First-principles data

According to RPBE//rev-vdW-DF2, RhCl(PF3)2(a) → Rh(PF3)2(a) + Cl(a) on the Rh(111) surface with a preadsorbed chlorine density of 6.4 atoms/nm² (1.57 nm² cell) (remark: any barrier to entering the layer is left out) has an ETS relative to the gas-phase reactant of 0.58 eV.
At the r2SCAN+rVV10//rev-vdW-DF2 level, the reaction CuCl* → Cu* + Cl* on Al-terminated θ-CuAl2(001) precovered with 15.7 Al per nm² (1.46 nm² cell) (remark: the same calculation in rev-vdW-DF2 missed its lab check on clean surfaces' barriers; the surface itself rearranges) shows an ETS relative to the gas-phase reactant of -3.97 eV.